First-principles data

Compound; Symmetry; Case; Theory; Remark; Result
In2TiF6 (indium titanium fluoride); C2/m, #12; (0 1 0) facet, slab thickness = 15.0 Å; DFT (PBEsol); -; calculated band gap 1.6 eV
Na3BS3; C2/c; Cl substituting for S (site 2 of 2), 1 in 12; DD-r2SCANH; -; "calculated widest gap near the Fermi level 3.136 eV; calculated gap between filled and empty levels 3.136 eV; net spin moment of the cell 1 μB; largest spin moment on one atom 0.303 μB"
Ba2Se3; P-1; (001) surface, 6.5 Å film; GAM; -; electron affinity 2.3 eV
Y2GeCl2; R-3m, #166; atomically thin sheet, 3 layers thick; rVV10; -; electron affinity 4.3 eV
LaCoIrGe2; I-4m2; (100) surface, 4.1 Å film; GAM; -; calculated band gap 0.0 eV
NaPrS2; R-3m; (11-20) surface, 4.1 Å film; r2SCAN+rVV10; doubtful: it includes the strain energy of another functional's geometry; surface energy 0.6 J/m²
Ba2Ir2S3O; Pm, #6; -; r2SCAN meta-GGA; -; formation energy -1.3 eV per atom
ordered In0.75Ga0.25Se0.75S0.25; -; zinc at the gallium position (next to 1 In, 1 S and 2 Se) in a sheet, 1 out of 4; DFT (PBEsol); -; ionization energy 5.7 eV
ScHf3Pt2; -; (110) film, about 8 Å thick (on the ordered crystal's own axes), with Y for the outermost Sc; HSE06 hybrid DFT; -; calculated band gap 0.0 eV
InGaSe3 (indium gallium selenide); Cc, #9; neutral selenium vacancy (next to 1 Ga and 1 In), calculated in a cell of 30 atoms; DFT (PBEsol); -; "calculated widest gap near the Fermi level 1.153 eV; calculated gap between filled and empty levels 1.153 eV"
Zr3Au3Cu2 intermetallic; P-62m, #189; niobium at the zirconium position, 1 out of 9; DFT (PBEsol); -; substitution energy 1.1 eV
Cs2SnZn2Te4 (cesium tin zinc telluride); C2/m, #12; -; PET-MAD-S 1.6 (machine-learned potential); -; volume 36 Å³ per atom
Sc3In2AlN6 (scandium indium aluminum nitride); P2/m, #10; neutral indium vacancy, 24-site supercell, all Δμ = 0 relative to the elemental phases; optB86b-vdW; doubtful: it includes the strain energy of another functional's geometry; formation energy 4.1 eV
Zr4AsSe2S3; C2/m, #12; -; r2SCAN+D3(BJ)-ATM; -; density of states within about 0.4 eV of the Fermi level 0.407 states/eV per atom
Ru2CoNi intermetallic; R-3m, #166; (11-20) facet, slab thickness = 3.9 Å; MACE-MPA-0 (machine-learned potential); -; surface energy 2.4 J/m²
ordered MoSSe0.5Te0.5; Cm, #8; -; MACE-MPA-0+D3(BJ) (machine-learned potential); -; formation energy -0.7 eV per atom
Ag2CdSiTe4; I-42m; (100) surface, 15.7 Å film; MS-PBEl; -; electron affinity 4.4 eV
SnGe11 (tin germanide); P31m, #157; neutral tin-on-germanium antisite defect (site 1 of 5), Ge-rich limit, 36-atom supercell; r2SCAN meta-GGA; doubtful; formation energy -0.3 eV
AgSeSTaO7; Ama2, #40; -; MACE-MPA-0+D3(BJ) (machine-learned potential); -; bulk modulus 35 GPa
Zn3SSe2; I-4m2, #119; arsenic at the selenium position, 1 out of 10; r2SCAN+D3(BJ)-ATM; -; "calculated widest gap near the Fermi level 1.627 eV; calculated gap between filled and empty levels 0.075 eV"
BaSrPdGa intermetallic; R3m, #160; (11-20) facet, slab thickness = 8.9 Å; rev-vdW-DF2; -; work function 3.0 eV
Li3AlGa2O6 (lithium aluminum gallium oxide); C2/m, #12; nickel at the lithium position (site 2 of 2), 1 out of 12; DFT (PBEsol); -; substitution energy 4.8 eV
Ru2Co3; -; (001) film, about 13 Å thick ({110} on the underlying cubic axes); PBEsol+SOC; -; magnetic moment 0.8 μB per atom
ordered CdSe0.75Te0.25; Pc, #7; phosphorus at the selenium position (site 1 of 3), 1 out of 12; HSE06 hybrid DFT; -; calculated gap between filled and empty levels 0.000 eV